We ran SCAN on RhNaK2F6 [Fm-3m] and found that its hole effective mass mh* harmonically averaged over directions is 6.223 m_e.